[r2SCAN] Ti36N43 (R3, no. 146): shear modulus G = 164 GPa, elastic modulus = 399 GPa